B2GP-PLYP-D3(BJ)//ωB97X-D3(BJ) predicts that gaseous Zn(OH)(iPr-amd) (name: (N,N'-diisopropylacetamidinato)(hydroxo)zinc) (remark: not checked against measurements) has an ionisation energy (vertical) of 7.69 eV and an adiabatic IE of 7.48 eV. PBE0-D3(BJ)//ωB97X-D3(BJ) predicts that gaseous PHMe (name: hydrido(methyl)phosphorus) (remark: not checked against measurements) has an ionisation energy (vertical) of 8.96 eV, an adiabatic IE of 8.80 eV, an electron affinity (vertical) of 0.69 eV, an adiabatic electron affinity of 0.75 eV and an anion VDE of 0.77 eV. CCSD(T)//ωB97X-D3(BJ) predicts that gaseous AuMe3 (name: trimethylgold) (remark: not checked against measurements) has an ionisation energy (vertical) of 8.58 eV, an adiabatic IE of 8.14 eV, an electron affinity (vertical) of 0.91 eV, an adiabatic electron affinity of 1.24 eV and an anion VDE of 1.54 eV. CCSD(T)//ωB97X-D3(BJ) gives gaseous IrCl2Br2 (name: dibromodichloroiridium) (remark: not checked against measurements; a ground state's spin is unsure) an ionisation energy (vertical) of 9.28 eV, an adiabatic IE of 9.00 eV, an electron affinity (vertical) of 3.57 eV and an adiabatic electron affinity of 4.56 eV. r²SCAN-D4//ωB97X-D3(BJ) gives gaseous Ge(OEt)2 (name: diethoxogermanium) (remark: not checked against measurements) an ionisation energy (vertical) of 9.15 eV, an IP_ad (cation rearranges during geometry optimization) of 8.44 eV, an adiabatic electron affinity of 0.38 eV and an anion VDE of 0.94 eV. r²SCAN-D4//ωB97X-D3(BJ) predicts that gaseous NiCl (name: nickel monochloride) (remark: not checked against measurements; an electronic state is unsure; not a one-electron transition, so may not be a spectrum's first strong band) has an ionisation energy (vertical) of 8.88 eV. PBE0-D3(BJ)//ωB97X-D3(BJ) predicts that gaseous Y(vinyl)Cl2 (name: dichloro(vinyl)yttrium) (remark: not checked against measurements) has an ionisation energy (vertical) of 9.73 eV, an IP_ad (cation rearranges during geometry optimization) of 8.57 eV, an electron affinity (vertical) of 0.88 eV, an adiabatic electron affinity of 1.12 eV and an anion VDE of 1.34 eV. r²SCAN-D4//ωB97X-D3(BJ) predicts that gaseous SiMe2(SMe) (name: (methanethiolato)dimethylsilicon) (remark: not checked against measurements) has an ionisation energy (vertical) of 7.11 eV, an adiabatic IE of 6.10 eV, an electron affinity (vertical) of 0.45 eV, an adiabatic electron affinity of 1.11 eV and an anion VDE of 1.82 eV.